Formula  Space group  System  Functional  Remark  Result
cerium lanthanum telluride CeLaTe6  -  two-dimensional (2D) nanosheet, biaxially strained in plane by -0.5%  PBEsol  doubtful  density of states N(E) averaged over approximately EF ± 0.2 eV 0.726 states/eV per atom; spin polarisation near the Fermi level 64.30 %; max. atomic spin moment ms 0.583 Bohr magnetons
cubic LiCa2Mg intermetallic  Fm-3m  under biaxial strain of -1.5% in the (001) plane  PBEsol  -  density of states N(E) averaged over approximately EF ± 0.2 eV 1.081 states/eV per atom; average band velocity magnitude at EF 4.277 10⁵ m/s
Ge2SeCTe5  P3m1  -  rVV10  doubtful  density of states N(E) averaged over approximately EF ± 0.2 eV 0.198 states/eV per atom
ZrTiSi2  Cmmm  -  PBEsol  doubtful  density of states N(E) averaged over approximately EF ± 0.2 eV 0.515 states/eV per atom
monoclinic Ag2CuSn intermetallic  Pm  biaxially strained by +2.4% in the (001) plane, cell otherwise fixed  PBEsol  -  density of states N(E) averaged over approximately EF ± 0.2 eV 0.288 states/eV per atom; mean in-plane stress (negative in compression) 4.677 GPa
CsCl-type MnNi  -  -4.5% [111] uniaxial strain  rSCAN  -  density of states N(E) averaged over approximately EF ± 0.2 eV 0.566 states/eV per atom; average band velocity magnitude at EF 4.296 10⁵ m/s; spin polarisation near the Fermi level -45.55 %; max. atomic spin moment ms 3.740 Bohr magnetons
rhombohedral Sb3Al2N2P3  R3m  external pressure of 2.5 GPa  LAK  -  density of states N(E) averaged over approximately EF ± 0.2 eV 0.261 states/eV per atom
trigonal MoSnSTe3  P3m1  -  r2SCAN+rVV10  -  density of states N(E) averaged over approximately EF ± 0.2 eV 0.374 states/eV per atom
Nb2AsP  Imm2  -2.25% biaxial strain in the (001) plane, other dimensions held  LDA  -  density of states N(E) averaged over approximately EF ± 0.2 eV 0.175 states/eV per atom; strain energy per atom 27.62 meV per atom; mean in-plane stress (negative in compression) -12.54 GPa
B2 rhodium aluminide  Pm-3m  external pressure of 6 GPa  PBEsol  -  density of states N(E) averaged over approximately EF ± 0.2 eV 0.257 states/eV per atom; average band velocity magnitude at EF 5.875 10⁵ m/s
AuAgZn2  Fm-3m  -  PBE  -  density of states N(E) averaged over approximately EF ± 0.2 eV 0.245 states/eV per atom; average band velocity magnitude at EF 14.11 10⁵ m/s
1T-CrTe2  P-3m1  -  r²SCAN  -  density of states N(E) averaged over approximately EF ± 0.2 eV 0.452 states/eV per atom; average band velocity magnitude at EF 5.992 10⁵ m/s; spin polarisation near the Fermi level 27.59 %; max. atomic spin moment ms 2.888 Bohr magnetons
HfNb2CN2  P3m1  +2.25% shear strain between [1-100] and [0001]  optB88-vdW  -  density of states N(E) averaged over approximately EF ± 0.2 eV 0.417 states/eV per atom
ReSTe  P63mc  -  vdW-DF2  doubtful: it relaxed to a cell whose proportions differ from the given one's by over 8%  density of states N(E) averaged over approximately EF ± 0.2 eV 1.140 states/eV per atom
VSnSe2S2  P3m1  -  r2SCAN+rVV10  -  density of states N(E) averaged over approximately EF ± 0.2 eV 0.358 states/eV per atom; spin polarisation near the Fermi level 73.70 %; max. atomic spin moment ms 1.387 Bohr magnetons
cubic indium carbide InC  Fm-3m  -  PBE  -  density of states N(E) averaged over approximately EF ± 0.2 eV 0.534 states/eV per atom; average band velocity magnitude at EF 7.631 10⁵ m/s; G_Hill 57.31 GPa; Hill-averaged Young's modulus 149.1 GPa; stiffness matrix element C11 208.8 GPa; stiffness matrix element C12 82.31 GPa
Cu6SnSb  Pmm2  +3% uniaxial strain along [001]  BLYP  doubtful: it relaxed to a cell whose proportions differ from the given one's by over 8%  density of states N(E) averaged over approximately EF ± 0.2 eV 0.313 states/eV per atom; strain energy per atom 1.068 meV per atom; longitudinal stress in uniaxial tension (+) or compression (−) 0.730 GPa
trigonal niobium tantalum carbide NbTaC  P3m1  -  PBEsol  -  density of states N(E) averaged over approximately EF ± 0.2 eV 0.296 states/eV per atom; average band velocity magnitude at EF 3.201 10⁵ m/s
hexagonal lanthanum scandium germanide La3ScGe3  P-6m2  -  LAK  doubtful  density of states N(E) averaged over approximately EF ± 0.2 eV 0.197 states/eV per atom
tetragonal AgCuZn2 intermetallic  P4/mmm  +1.5% [110] uniaxial strain  PBE  -  density of states N(E) averaged over approximately EF ± 0.2 eV 0.255 states/eV per atom; average band velocity magnitude at EF 12.24 10⁵ m/s; strain energy per atom 0.813 meV per atom; longitudinal stress in uniaxial tension (+) or compression (−) 0.936 GPa
orthorhombic MnFePd3Pt3 intermetallic  Amm2  -  optB88-vdW  -  density of states N(E) averaged over approximately EF ± 0.2 eV 0.746 states/eV per atom; spin polarisation near the Fermi level -4.18 %; max. atomic spin moment ms 3.715 Bohr magnetons
monoclinic Pt3PdGe2Si2  Pm  under biaxial strain of -1.2% in the (001) plane  revPBE  -  density of states N(E) averaged over approximately EF ± 0.2 eV 0.273 states/eV per atom
RuNbTe4  -  sheet, on the lattice of TaNbTe4  PBE  -  density of states N(E) averaged over approximately EF ± 0.2 eV 0.250 states/eV per atom
cubic yttrium platinum boride YPt3B  Pm-3m  in the YRh3B lattice  PBEsol  -  density of states N(E) averaged over approximately EF ± 0.2 eV 0.564 states/eV per atom